Simulation summary

r2SCAN+rVV10 run on NiTe in R-3m finished: magnetic moment = 0.00 Bohr magnetons per atom
r2SCAN+rVV10 run on C11b MoSi2 finished: density ρ = 6.33 g cm⁻³, formation energy with respect to competing phases = -158 meV per atom, crystal binding energy relative to isolated atoms = 5.71 eV/atom, DOS at EF = 0.07 per eV per atom; vs measured: density = 6.3 g/cm³ (tetragonal C11, directly measured)
r2SCAN+rVV10 run on BaSrYH7 in Cm finished: magnetic moment = 0.00 Bohr magnetons per atom
r2SCAN+rVV10 run on SrMgGe in P4/nmm, tetragonal finished: formation energy = -0.65 eV/atom
r2SCAN run on Na5Ir2HF12 in P1, triclinic finished: atomic volume = 12.7 Å³/atom
r2SCAN run on HoNiB4 in I4/mmm (remark: 4f levels left out) finished: calculated E_gap = 0.00 eV
an independent-particle absorption spectrum (r2SCAN, shifted to HSE06's gap) run on Cs3Au3Sb2 in R-3m, rhombohedral (remark: by direct transitions alone, 0.08 eV above the indirect gap) finished: optical absorption edge taken at α = 1 μm⁻¹ = 1.86 eV
PBEsol with the coupling to phonons run on LaRh4Al6 in P-6m2, hexagonal finished: Sommerfeld coefficient = 16.03 mJ/(mol K²)
LDA run on Sb4Te2Se in R-3m, rhombohedral, temperature: 300 finished: S (undoped, 300 K, both scattering models in agreement) = 10 uV/K
r2SCAN run on Rh2Sb in Fm-3m, cubic finished: magnetic moment = 0.00 Bohr magnetons per atom
r2SCAN run on Li2TaNbO6 in R3, rhombohedral finished: ω_max(Γ) without LO-TO splitting = 792 cm^-1, frequency of the most intense Raman mode in the 120–400 cm⁻¹ range = 265 cm^-1, Raman scattering efficiency of the strongest peak in the 120–400 cm⁻¹ range = 79.5 10⁻⁹ per cm and steradian, total Raman efficiency S_tot in the 120–400 cm⁻¹ window without LO lines = 310.1 10⁻⁹ per cm and steradian, fraction of the full spectrum's integrated Raman intensity due to the strongest line from 120 to 400 cm⁻¹ = 9 %
r2SCAN run on LiMg in Fd-3m, cubic finished: atomic volume = 21.2 Å³/atom